We ran r²SCAN on amorphous Si71B29 oxynitride with 61% N (remark: a learned potential made the glass) and found that its static k value is 5.94.

When 68.4TiO₂–18.4La₂O₃–13.2Al₂O₃ glass (mol%) is calculated with r2SCAN+rVV10 (remark: a learned potential made the glass), the ρ is 4.657 g/cm³, the elastic modulus is 106 GPa, the average cation CN is 5.95, the mean bond length ⟨d⟩ is 2.136 Å and the formation energy is -3.47 eV atom⁻¹.